Computed values

## added Cu atom in a-Ni$_{50}$Ta$_{50}$, atom relaxed after insertion at the largest voids, unweighted mean over sites
RPBE on r2SCAN geometries results
remark: not checked against measurements; a learned potential made the glass; other atoms move most in some hops
E$_{sol}$(TS) of the lowest-barrier hop, ref. bulk Cu: 2.11 eV

## (111)-oriented CoSi$_{2}$ with a bare surface ending in the atomic planes Si, Co, Si, reacted N2O (split into N2 (on Co) and O (on Si)), coverage = 0.91/nm2
r2SCAN on r2SCAN+rVV10 geometries results
remark: other products may be lower
WF after adsorption: 5.23 eV

## the gas-phase reaction SnCl4 + NH3 → SnCl3(NH2) + HCl
r2SCAN-D4//PBE0-D3(BJ) results
remark: not checked against measurements
enthalpy change of the reaction at 298 K: 68.4 kJ/mol

## InGaZnO$_{4}$ (amorphous, quench rate = 270 K/ps), O atom (bonded to 1 In and 2 Zn; 2.90 Å from the defect) at an O vacancy holding one H (charge -1; as H on metal; the missing O was bonded to 1 In, 1 Ga and 2 Zn; nearest metals Ga at 1.9 Å, Zn at 2.1 Å, In at 2.3 Å, Ga at 2.4 Å and Zn at 2.5 Å)
HSE06 on r2SCAN geometries results
remark: such values missed their lab check; a learned potential made the glass; metals trap two of the electrons, and in HSE06 such forms are almost never as stable as charge +1
C_Q(¹⁷O): 2.57 MHz

## bare Ru(0001), tricarbonyl(trimethylenemethane)ruthenium adsorbed on a full inhibitor layer of butanethiol (bound by BuSH → C4H9S* + ½ H2; 5.7 per nm²), less one molecule per cell,, 1.57 nm² cell, gas at 10 Pa
transition-state theory on r2SCAN+rVV10 results
remark: not checked against measurements; the adsorbed precursor has a lower state, perhaps behind a barrier; with estimated vibrations
log10 of the fractional coverage of physisorbed or chemisorbed intact molecules in equilibrium with the gas at 250 °C, not counting reactions: -9.5

## otherwise clean Si(001)-2×1, strained by +1.5% in its plane, reaction H* + H* → H2(g) (recombinative desorption) at neighbouring atoms of two dimers in one row (Si-H and Si-H), 2.44 nm² cell
RPBE//r2SCAN+rVV10 results
remark: r2SCAN+rVV10 missed its lab check on barriers; a bare dimer is flat rather than buckled in some state; on this stretched face a flat dimer may be lower
reaction barrier: 2.06 eV
reverse barrier from the adsorbed products: 0.21 eV

## 4H-silicon carbide [P6$_{3}$mc], $\mathrm{Va_{C}}$-$\mathrm{Va_{C}}$ complex, 4H polytype, charge -1, spin 1/2, on the quasi-cubic site of C and the quasi-cubic site of C, about C1 symmetry, nucleus: C with 4 Si at 1.87 to 1.89 Å, 4.83 Å from the atom with the most spin
r2SCAN on HSE06 geometries results
atomic spin population (Voronoi partitioning): 0.042 electrons

## cubic iridium (Ir) [Fm$\bar{3}$m], freestanding 1-nm-diameter nanowire oriented along the [100] direction, periodic cell of 21 atoms, current parallel to the wire, at 300 K
PBEsol on rescaled r2SCAN geometries results
remark: not checked against measurements
Sharvin conductance: 8.62 G₀
Sharvin conductance per unit cross section G$_{Sh}$/A: 0.866 ×10¹⁵ S/m²
(G$_{bal}$/A)/(G$_{bal}$/A)_bulk: 0.421
σ/σ$_{bulk}$ (same constant τ): 0.194

## Si$_{32}$P$_{4}$O$_{74}$ model of phosphosilicate glass with one phosphorus atom per eight silicon atoms, one Xe atom, single-cell bottleneck, center-to-nearest-atom distance 2.83 Å in the pristine glass, closest approach 3.06 Å between Xe and O
transition-state theory on r2SCAN+rVV10 results
remark: not checked against measurements; the glass is a bond-switching model; bonds of the glass change; the gas only turns or shifts at the saddle; counted from a lower form of the glass; uncertain by an order of magnitude or more; a real film may be far more permeable
log_10 of the 25 °C dilute-gas permeability through that cell, expressed in mol s⁻¹ m⁻¹ Pa⁻¹: -48.5
log_10 of the 200 °C dilute-gas permeability through that cell, expressed in mol s⁻¹ m⁻¹ Pa⁻¹: -35.9
log_10 of the 400 °C dilute-gas permeability through that cell, expressed in mol s⁻¹ m⁻¹ Pa⁻¹: -29.5
log_10 of the 900 °C dilute-gas permeability through that cell, expressed in mol s⁻¹ m⁻¹ Pa⁻¹: -23.0

## decomposition of adsorbed SiIN(C(CH$_{3}$)(NCH$_{3}$))(CH$_{3}$) to adsorbed SiN(C(CH$_{3}$)(NCH$_{3}$))(CH$_{3}$) and adsorbed I over the Ni/Si-terminated (111) surface of NiSi
r2SCAN+rVV10//rev-vdW-DF2 results
remark: not checked against measurements
reaction energy for separately adsorbed reactants and products: -1.11 eV

## polar orthorhombic ZrO$_{2}$ (space group 29) with cation-site Co at 6.25% and compensating O vacancies on 3.12% of the O sublattice, zero external stress, random alloy modelled by one Zr$_{30}$Co$_{2}$O$_{62}$ SQS
LDA results
remark: not checked against measurements
a-axis lattice parameter: 5.193 Å
cell parameter b: 5.009 Å
lattice constant c: 5.049 Å

## Al_Hf in the Pt(111)/a-HfO$_{2}$/Pt(111) stack, site in the amorphous HfO$_{2}$ film with 6 O bonds, 3.1 Å from the electrode's outermost plane at interface 1, 9.9×10¹³ cm⁻²
LAK results
remark: one site in one model; run without spin; only its sign was checked against measurements
change in n-type Schottky barrier height, ΔSBH_n (positive with rising EWF): 0.17 eV

## an isolated pair of neutral V and Kr atoms, lowest electronic state found, relative to the separate atoms
scalar-relativistic CCSD(T) results
remark: not checked against measurements
V(r = 0.4 Å): 2728.5 eV
V(r = 0.45 Å): 1918.2 eV
V(r = 0.5 Å): 1395.2 eV
V(r = 0.6 Å): 804.0 eV
V(r = 0.7 Å): 494.0 eV
V(r = 0.8 Å): 310.4 eV

## fcc Cu(111)/CsCl-type RuAl(110) interface, bottom → top, 18:8 surface cells, ε$_{max}$ = 1.3%, close-packed rows ∥
LDA + Landauer transport results
remark: the same calculation in r2SCAN missed its lab check on sharp joins of pure metals; an idealized interface; its magnetic state is unsure
spin-up channel area-specific resistance: 1.99 fΩ m²
AR_↓: 1.99 fΩ m²

## rhombohedral lithium tantalate (LiTaO$_{3}$) [R3c], LiNbO$_{3}$ structure, under uniaxial tensile stress along [10$\bar{1}$1]
PBEsol results
true stress σ at a tensile strain of 1%: 2.18 GPa
true stress σ at a tensile strain of 2.5%: 5.35 GPa
true stress σ at a tensile strain of 5%: 9.87 GPa
true stress σ at a tensile strain of 6.2%: 11.4 GPa
true stress σ at a tensile strain of 7.5%: 12.5 GPa
true stress σ at a tensile strain of 7.9%: 12.5 GPa

## interstitial oxygen in amorphous indium zinc oxide (In:Zn = 1:1), at a site where it rests at charge 0 as a peroxide ion, with O bonded to Zn at 1.97 Å, In at 2.33 Å, In at 2.40 Å, and O bonded to In at 2.17 Å, Zn at 2.35 Å, In at 2.38 Å
DD-PBE0 results
remark: a learned potential made the glass; not checked against measurements, and a related check on crystals missed; one site in one model
transition level ε(0/−2) measured down from the CBM: 0.75 eV
transition level ε(0/−2) measured from the VBM: 1.86 eV

## (11$\bar{2}$0) surface of α-AlF$_{3}$, reaction Al* + 3 F* + 2 H2(g) → Al vacancy + AlH2F(g) + 2 HF(g) at a top Al atom (originally bonded to 5 F), surface area of 1.39 nm² per cell
rev-vdW-DF2//r2SCAN+rVV10 results
remark: r2SCAN+rVV10 missed its lab check on which materials etch
overall reaction energy per atom removed: 6.81 eV

## SiO$_{2}$ on strained Si$_{0.5}$Ge$_{0.5}$(001), lattice-matched in-plane to Si, Si dangling bond (backed by two Si and one Ge, a model of the Pb1 centre) near the interface, 1.0 Å into the Si0.5Ge0.5 from interface 1, total charge 0, reaction: Si-H → bare Si + H in a nearby bond
r2SCAN + harmonic transition-state theory results
remark: one path at one site in one model; only H's modes are counted; no tunnelling; the same calculation in HSE06 missed its lab check
k$_{H}$/k$_{D}$ for the forward reaction at 125 °C: 1.9
k$_{H}$/k$_{D}$ for the forward reaction at 400 °C: 1.6
ratio of reverse rate constants for H and D, k$_{r}$(H)/k$_{r}$(D), at 125 °C: 1.8
ratio of reverse rate constants for H and D, k$_{r}$(H)/k$_{r}$(D), at 400 °C: 1.6

## wurtzite aluminium nitride, bismuth incorporated on the aluminum sublattice, charge +2, no free-carrier scattering, averaged over directions
r2SCAN + T-matrix and Boltzmann transport results
remark: this method missed its lab check on dopants that give free carriers; the defect's scattering is probably a little low
critical defect density n$_{c}$ for a 10% loss of lattice thermal conductivity (LTC) at 300 K: 1.2e+18 cm⁻³
critical defect density n$_{c}$ for a 50% loss of lattice thermal conductivity (LTC) at 300 K: 3.3e+19 cm⁻³

## hcp-Os(0001)/fcc-Ir(111) heterointerface, bottom-up, ≤ 0.4% lattice strain, aligned close-packed directions
r²SCAN results
remark: this method missed its lab check; an idealized interface
interfacial work of adhesion, Ir overlayer on Os: 5.83 J/m²

## elementary step Ta(CH$_{3}$)$_{4}$Cl* + * → Ta(CH$_{3}$)$_{3}$Cl* + CH$_{3}$* on Al-terminated Al$_{3}$Ta(110)
harmonic transition-state theory on r2SCAN+rVV10//rev-vdW-DF2 results
remark: the same calculation in rev-vdW-DF2 missed its lab check on barriers; the barrier may be too low, as DFT didn't follow the whole path
base-10 logarithm of the forward reaction rate constant in s⁻¹ at 200 °C: 12.4
base-10 logarithm of the forward reaction rate constant in s⁻¹ at 300 °C: 12.5
base-10 logarithm of the forward reaction rate constant in s⁻¹ at 400 °C: 12.6
log10 k$_{b}$ (s⁻¹ per site, unit coverages) at 300 °C: 2.7

## diamond-cubic Ge [Fd-3m], interstitial Ta
HSE06 results
remark: a lower state may be missing; a charge may not be stable; this method missed its lab check
most positive thermodynamically stable charge state: 2 e

## single Cu adatom on 3% biaxially tensile-strained W(110)
PBEsol results
remark: the same calculation in r2SCAN+rVV10 missed its lab check on metal adatoms
ΔE$_{ads}$ from the free atom (negative = exothermic): -3.955 eV

## the reaction SiH3Br* → SiH3* + Br* on Mo(110)
RPBE//rev-vdW-DF2 results
remark: it probably has a faster way to split; no saddle, as the path falls straight to the products
energy barrier of the proposed pathway from the adsorbed reactant: 0.24 eV
top of the proposed energy profile, with the gas-phase reactant as the zero of energy: -1.60 eV

## hydroxylated m-ZrO$_{2}$($\bar{1}$11), bridging OH coverage 4.5 nm⁻², reaction O-H* + Hf(MeCp)2Me(OMe) → O-Hf(MeCp)2Me* + MeOH (Hf(MeCp)2Me(OMe) = methoxo(methyl)bis(methylcyclopentadienyl)hafnium), 1.33 nm² surface unit cell, gas-phase pressure of 10 Pa
transition-state theory on HSE06-D3(BJ)//r2SCAN+rVV10 results
remark: r2SCAN+rVV10 missed its lab check on sticking probabilities; a lower path may exist; includes a rearrangement of the surface
Arrhenius activation energy for reaction from the adsorbed state (250 °C): 0.53 eV
log10[k(250 °C)/s⁻¹] for the adsorbed precursor state reacting: 8.5

## Y-substituted wurtzite Zn$_{0.67}$Mg$_{0.33}$O (cation-site fraction 12.5%) with compensating cation vacancies (cation-site fraction 6.25%), 0 GPa, Zn$_{23}$Mg$_{16}$Y$_{6}$O$_{48}$ quasirandom supercell, single configuration, one polar domain
HSE06 results
remark: not checked against measurements
C11: 160 GPa
C12: 95 GPa
C13: 80 GPa
C33: 138 GPa
C44: 44 GPa

## gaseous Ta(O)Me2, name: dimethyloxotantalum
r2SCAN-D4//ωB97X-D3(BJ) results
remark: not checked against measurements
IP_vert: 7.79 eV
AIE: 7.26 eV
electron affinity (vertical): 0.74 eV
electron affinity (adiabatic): 0.87 eV
vertical electron detachment energy of the anion: 1.03 eV

## the gas-phase dissociative electron attachment e⁻ + SiCl2(NMe3) → SiCl(NMe3)⁻ (as loosely held pieces) + Cl
B2GP-PLYP-D3(BJ)//ωB97X-D3(BJ) results
remark: not checked against measurements
thermochemical reaction threshold ΔE(0 K): 4.25 eV

## one Sn atom on free-standing pristine monolayer 1T-PtS2
r2SCAN+rVV10 results
remark: this method missed its lab check; may not be converged
E$_{ads}$ at the most favorable site, referenced to the isolated atom, positive for binding: 2.28 eV
transition-state energy for penetration relative to the free atom: 0.87 eV
energy of the Sn atom at its global minimum site, bulk Sn as reference: 1.11 eV
energy of the penetration transition state referenced to bulk Sn: 4.26 eV

## H atom transfer from adsorbed CNH to the Si-terminated C54-TiSi$_{2}$(111) surface, leaving CN*
harmonic transition-state theory on RPBE//rev-vdW-DF2 results
remark: the surface itself rearranges
base-10 logarithm of the forward reaction rate constant in s⁻¹ at 200 °C: 4.9
base-10 logarithm of the forward reaction rate constant in s⁻¹ at 300 °C: 6.4
base-10 logarithm of the forward reaction rate constant in s⁻¹ at 400 °C: 7.5
log10 k$_{b}$ (s⁻¹ per site, unit coverages) at 300 °C: 5.4

## gas-phase dissociative ionization e⁻ + Mo(iPrCp)2H → Mo(iPrCp)2⁺ + H + 2 e⁻
PBE0-D3(BJ)//ωB97X-D3(BJ) results
remark: not checked against measurements
thermochemical reaction threshold ΔE(0 K): 8.12 eV

## the reaction SiO* → O* + Si* on Al/Ir-terminated IrAl(110)
RPBE//rev-vdW-DF2 results
remark: only an estimate, as no saddle converged
E$_{TS}$ relative to the gas-phase reactant: -1.65 eV